Ba4Hf3O10 [I4/mmm] | r2SCAN+rVV10 | density 7.94 g/cm³ | energy above competing phases 0 meV/atom | cohesive energy 7.01 eV/atom
padmaite (BiPdSe) | DFT (r2SCAN) | density 9.55 g/cm³ | energy above competing phases -25 meV/atom | cohesive energy 3.38 eV/atom | states at Fermi level 0.39 per eV per atom; vs observed: density = 9.86 g/cm³ (padmaite)
BaBS3 [P21/c] | DFT (r2SCAN) | density 3.13 g/cm³ | energy above competing phases 20 meV/atom | cohesive energy 4.72 eV/atom
Y15Au16Sb [Fm-3m] | DFT (r2SCAN) | density 10.38 g/cm³ | cohesive energy 4.62 eV/atom | states at Fermi level 0.66 per eV per atom
Ta4Os [I4/m] | DFT (r2SCAN) | density 17.78 g/cm³ | energy above competing phases 21 meV/atom | cohesive energy 8.27 eV/atom | states at Fermi level 0.54 per eV per atom
Ti3Ni4Ga2 [R-3m] | DFT (r2SCAN) | density 6.98 g/cm³ | energy above competing phases 110 meV/atom | cohesive energy 4.69 eV/atom | states at Fermi level 0.69 per eV per atom
Ti3ZnO [Pm-3m] | r2SCAN+rVV10 | density 5.52 g/cm³ | energy above competing phases 70 meV/atom | cohesive energy 5.12 eV/atom | states at Fermi level 0.42 per eV per atom
Sr16SnV7O32 [P-1] | r2SCAN+U | density 5.27 g/cm³ | energy above competing phases 12 meV/atom